Computed values

Calculations on Ta2Nb2Ir5 (#71) with DFT (PBEsol) yield an average DOS within approximately ±0.2 eV of the Fermi level of 0.621 states/eV per atom, a shear modulus (VRH average) of 113.2 GPa, a polycrystalline Young's modulus (Hill) of 300.5 GPa, a Voigt-Reuss-Hill Poisson ratio ν_VRH of 0.328, a longitudinal wave speed c_L in a polycrystal of 4.974 km/s and a transverse wave speed c_T in a polycrystalline solid of 2.516 km/s. With HSE06 hybrid DFT, we obtain for Ru8Si (#139) an average DOS within approximately ±0.2 eV of the Fermi level of 0.615 states/eV per atom. Calculations on Sr2Cu2Al (#166) (+2.4% biaxial strain in the (0001) plane, other dimensions held) with optB88-vdW yield an average DOS within approximately ±0.2 eV of the Fermi level of 0.677 states/eV per atom. With r2SCAN meta-GGA, we obtain for Co3Ni2Cu2 (#12) an average DOS within approximately ±0.2 eV of the Fermi level of 0.856 states/eV per atom, a degree of spin polarisation around E_F of -66.96 % and a maximum spin magnetic moment on a single atom of 1.986 Bohr magnetons. With DFT-LDA, we obtain for MnS2 (#186) (-3.6% biaxial strain in the (0001) plane) an average DOS within approximately ±0.2 eV of the Fermi level of 0.653 states/eV per atom, a degree of spin polarisation around E_F of -4.45 % and a maximum spin magnetic moment on a single atom of 1.907 Bohr magnetons. Experimentally, unstrained MnS2 (Pa-3) has an ordered moment of 5 μB (for Mn, 4.2 K). With mBEEF, we obtain for NiSnBiSb (Pm) an average DOS within approximately ±0.2 eV of the Fermi level of 0.509 states/eV per atom. Calculations on Te (Pm-3m) (at 1.5 GPa) with rSCAN yield an average DOS within approximately ±0.2 eV of the Fermi level of 0.522 states/eV per atom and a ⟨v_F⟩ of 16.65 10⁵ m/s. With r2SCAN-L, we obtain for Ag3Sn (P63/mmc) (+1.6% biaxial strain in the (10-10) plane) (remark: doubtful) an average DOS within approximately ±0.2 eV of the Fermi level of 0.277 states/eV per atom. With HSE06 hybrid DFT, we obtain for Pt4Mg3Al (I4/mmm) an average DOS within approximately ±0.2 eV of the Fermi level of 0.182 states/eV per atom, a shear modulus (VRH average) of 80.63 GPa, a polycrystalline Young's modulus (Hill) of 205.1 GPa, a C11 of 241.9 GPa, a C12 of 120.2 GPa and a C13 of 102.8 GPa. With LAK, we obtain for TaRu5Al4 (#123) an average DOS within approximately ±0.2 eV of the Fermi level of 0.546 states/eV per atom. Calculations on InBi (#129) (-1.2% biaxial strain in the (100) plane) with MS0 (remark: doubtful) yield an average DOS within approximately ±0.2 eV of the Fermi level of 0.239 states/eV per atom, a ⟨v_F⟩ of 6.879 10⁵ m/s and a strain energy per atom of 1.614 meV/atom. With N12-SX, we obtain for Pt7Cu (Fm-3m) (+3% biaxial strain in the (001) plane) an average DOS within approximately ±0.2 eV of the Fermi level of 0.712 states/eV per atom. With HSE06 hybrid DFT, we obtain for Zr3AlN (Cmcm) (+3% uniaxial strain along [010], other dimensions held) an average DOS within approximately ±0.2 eV of the Fermi level of 0.399 states/eV per atom. With DFT-LDA, we obtain for HfSeTe (#156) an average DOS within approximately ±0.2 eV of the Fermi level of 0.268 states/eV per atom and a ⟨v_F⟩ of 4.634 10⁵ m/s. Calculations on Ti3TeSe (Cmcm) (on the lattice of V3TeSe) with rev-vdW-DF2 (remark: doubtful) yield an average DOS within approximately ±0.2 eV of the Fermi level of 0.649 states/eV per atom. With SOGGA, we obtain for Ti3NbC2N2 (#166) (at 9 GPa) an average DOS within approximately ±0.2 eV of the Fermi level of 0.344 states/eV per atom. Calculations on Rh3Cu2 (R-3m) with r2SCAN meta-GGA yield an average DOS within approximately ±0.2 eV of the Fermi level of 1.018 states/eV per atom. With HSE06 hybrid DFT, we obtain for CaIrGeSn (Cmc21) (at 2 GPa) an average DOS within approximately ±0.2 eV of the Fermi level of 0.276 states/eV per atom. With HSE12s, we obtain for RhAgPtNiAl4 (Pmmm) an average DOS within approximately ±0.2 eV of the Fermi level of 0.263 states/eV per atom. With rev-vdW-DF2, we obtain for PdSnS4 (#10) an average DOS within approximately ±0.2 eV of the Fermi level of 0.072 states/eV per atom. Calculations on VHfCN (#160) with rev-vdW-DF2 yield an average DOS within approximately ±0.2 eV of the Fermi level of 0.453 states/eV per atom and a ⟨v_F⟩ of 3.950 10⁵ m/s. Calculations on YWO4 (#65) with rSCAN yield an average DOS within approximately ±0.2 eV of the Fermi level of 0.442 states/eV per atom. With r2SCAN meta-GGA, we obtain for In4AlN3Sb2 (#44) an average DOS within approximately ±0.2 eV of the Fermi level of 0.166 states/eV per atom. With HSE06 hybrid DFT, we obtain for NiSnPd3Al (P-6m2) an average DOS within approximately ±0.2 eV of the Fermi level of 0.314 states/eV per atom. Calculations on Ba6ZnAu (#139) with r2SCAN meta-GGA yield an average DOS within approximately ±0.2 eV of the Fermi level of 1.080 states/eV per atom. Calculations on MgCu4Sn-type MgYNi4 with r2SCAN meta-GGA yield an average DOS within approximately ±0.2 eV of the Fermi level of 0.759 states/eV per atom. With r2SCAN meta-GGA, we obtain for Cu2HgSnSTe3 (#8) (+3% uniaxial strain along [010], other dimensions held) an average DOS within approximately ±0.2 eV of the Fermi level of 0.044 states/eV per atom, a strain energy per atom of 6.128 meV/atom and a uniaxial tensile stress (negative in compression) of 2.411 GPa. Calculations on ZrFeC2 (#129) with HSE03 (remark: doubtful: a missing or small moment may come from starting with too little spin, or none) yield an average DOS within approximately ±0.2 eV of the Fermi level of 0.249 states/eV per atom. With r2SCAN+SOC, we obtain for Sc3Rh2Pt (#123) (-1% biaxial strain in the (001) plane) (remark: doubtful: the k-mesh, or the interpolation on it, may be too coarse) an average DOS within approximately ±0.2 eV of the Fermi level of 0.396 states/eV per atom, a strain energy per atom of 2.410 meV/atom and an average in-plane stress (tensile positive) of -2.373 GPa. Calculations on Ba2NiP2 (I4/mmm) with r2SCAN meta-GGA yield an average DOS within approximately ±0.2 eV of the Fermi level of 0.245 states/eV per atom, a degree of spin polarisation around E_F of -67.18 % and a maximum spin magnetic moment on a single atom of 1.008 Bohr magnetons. With GFN1-xTB (tight binding), we obtain for Ge5Si4C (#44) (at 10 GPa) an average DOS within approximately ±0.2 eV of the Fermi level of 0.091 states/eV per atom. Calculations on Ta3Co4Cu (#47) with DFT (PBEsol) yield an average DOS within approximately ±0.2 eV of the Fermi level of 1.065 states/eV per atom, a degree of spin polarisation around E_F of 0.09 % and a maximum spin magnetic moment on a single atom of 0.433 Bohr magnetons.